{"compound": "slab model of the tetragonal Hf0.5Zr0.5O2 (112) surface (P42/nmc, free-standing, 8 cation layers)", "system": "indexed on a 3.6 × 3.6 × 5.2 Å cell, Hf and Zr in alternate planes, with 3 HCl taken up on each face per 37 Å² cell", "method": "r2SCAN+rVV10", "remark": "not checked against measurements; it may have no barrier to the lower form; sensitive to the arrangement of H; only metastable", "average bond length in cation layer 1 from the surface with the higher vacuum level [Å]": 2.247, "average bond length in cation layer 2 from the surface with the higher vacuum level [Å]": 2.120, "average bond length in cation layer 3 from the surface with the higher vacuum level [Å]": 2.188, "average bond length in cation layer 4 from the surface with the higher vacuum level [Å]": 2.125, "average bond length in cation layer 5 from the surface with the higher vacuum level [Å]": 2.160, "average bond length in cation layer 6 from the surface with the higher vacuum level [Å]": 2.117}